Simulation summary

Crystal	Symmetry	Case	Method	Remark	Result
BN	F-43m	Be on B's site at the intrinsic stacking fault on (111), charge -1	r2SCAN meta-GGA	-	QTAIM charge of Be in the site adjacent to the fault plane 1.71 e; nearest-neighbour distance of Be at the site closest to the fault plane 1.657 Å; Bader charge on Be in the bulk-like region far from the fault 1.70 e; dNN(Be) far from the fault 1.648 Å
the gas-phase dissociative ionization e⁻ + CoCp(CNMe) → CoCp + CNMe⁺ + 2 e⁻	-	CNMe: methyl isocyanide	B2GP-PLYP-D3(BJ)//ωB97X-D3(BJ)	not checked against measurements	thermochemical reaction threshold ΔE(0 K) 13.49 eV
wurtzite AlN	P63mc	Cl on N's site, charge -1, spin 1/2, about Cs symmetry, nucleus: Cl with 4 Al at 2.10 to 2.36 Å, part of the defect, 2.31 Å from the atom with the most spin	PBEsol on HSE06 geometries	-	net spin within the atom's Voronoi cell 0.072 electrons
HfF4(100) with a single extra HfF4 formula unit	-	reaction Hf(CH3)2* + F* + CH4(g) → Hf(CH3)3* + HF(g) at the added Hf atom (originally bonded to 6 F), cell area 1.52 nm²	r2SCAN+rVV10	not checked against measurements	reaction energy of the ligand uptake step 2.73 eV
amorphous oxide of In and Zn in the atomic ratio 5:1	-	O atom (bonded to 3 In and 1 Zn; 3.09 Å from the defect) at an O vacancy holding two H (charge +2; as one H on metal and a hydroxyl; the missing O was bonded to 4 In and 1 Zn; nearest metals Zn at 2.0 Å, In at 2.3 Å, In at 2.6 Å, In at 2.7 Å and In at 2.8 Å)	LAK on r2SCAN geometries	such values missed their lab check; a learned potential made the glass	¹⁷O quadrupolar coupling constant C_Q 2.68 MHz
antipolar o-HfO2 (001) film (Pbca, freestanding, 6 cation layers thick)	-	Miller indices referred to a 10.0 × 5.2 × 5.0 Å cell, 5 H2O adsorbed per 52 Å² surface cell on each side	r2SCAN+rVV10	this method missed its lab check	surface energy γ (mean of both faces, relative to the crystal and free H2O at 0 K) -0.18 J m⁻²; integral adsorption energy per H2O, starting from the uncovered film (negative for exothermic uptake) -1.554 eV
dried a-SiO2 with strained, exposed Si atoms and 1.4 free OH groups per nm²	-	C atom (bonded to 3 H and C; one of 2 alike) of intact adsorbed acetylacetone (enol), θ = 0.69 nm⁻²	r2SCAN on r2SCAN+rVV10 geometries	one small patch, and a learned potential made the glass; the surface is metastable, as it has a lower form; at best metastable, as a reacted form is lower	ground-state Bader charge of C -0.03 e; Bader atomic charge q(C) in the core-hole final state, hole charge counted -1.15 e; Bader electrons gained by the adsorbate upon core-hole creation (overestimates the charge transfer) 0.08; full span of initial-state C 1s XPS shifts within the set of like atoms (highest − lowest) 0.14 eV
low-density amorphous InGaZnO4 (5.53 g/cm³)	-	O atom (bonded to 1 In and 2 Ga; 2.80 Å from the defect) at interstitial H (charge +1; as a hydroxyl; nearest metals In at 2.6 Å, In at 2.6 Å, In at 2.7 Å, Ga at 2.8 Å and Ga at 2.8 Å)	HSE06 on r2SCAN geometries	such values missed their lab check; a learned potential made the glass; includes a lasting rearrangement of the glass	¹⁷O quadrupolar coupling constant C_Q 6.36 MHz
the reaction CH3C(CH3)N* + O* → CH3C(CH2)N* + OH* on Mo(110)	-	-	harmonic transition-state theory on RPBE//rev-vdW-DF2	-	base-10 logarithm of the per-site forward rate constant in s⁻¹ at 200 °C and unit coverages -1.4; base-10 logarithm of the per-site forward rate constant in s⁻¹ at 300 °C and unit coverages 1.0; base-10 logarithm of the per-site forward rate constant in s⁻¹ at 400 °C and unit coverages 2.8; log10(k_rev/s⁻¹) at 300 °C, per site at unit coverages 6.8
α-Al2O3	R-3c	H_i center, charge 0, spin 1/2, about S6 symmetry, nucleus: Al with 6 O at 1.89 to 1.97 Å and 1 H at 1.93 Å, 1.93 Å from the atom with the most spin, mean of 2 alike	DD-PBE0 on HSE06 geometries	this charge is never the stable one; the isotropic part lacks core polarization	isotropic ²⁷Al HFCC -28.1 MHz; axial hyperfine coupling constant b of ²⁷Al with A∥ = a + 2b 2.91 MHz
cleavage of the Ga–As bond by HCl in water for the GaCl2(H2O)-AsH2 cluster model of GaAs	-	1 M pre-complexed etchant, +3 explicit H2O, new metal-ligand bond forms first	LC-ωPBE-D3(BJ)/SMD//B3LYP-D4	this method missed its lab check; in ωB97M-V/SMD it lies below a neighboring minimum, so is no barrier from that side; includes the metal's uptake of water; the metal may hold too few waters	Gibbs energy ΔG of the Ga–As bond-breaking transition state TS3 at 25 °C referenced to infinitely separated reactants -9.2 kJ mol⁻¹
uncovered (111) face of CoSi2 with a terminal silicon–cobalt–silicon trilayer	-	surface Co atom (bonded to 7 Si, and to S of the adsorbate; 0.5 Å below the adsorbate-free surface's top heavy atom) beside intact adsorbed thiophene, θ = 0.91 nm⁻²	PBEsol ΔSCF on r2SCAN+rVV10 geometries	its lab check passed, but had no case like this; its calibration, in a metal, may not carry over	binding energy Eb of the cobalt 2p3/2 level with respect to the Fermi energy after calibration to one experimental line 778.54 eV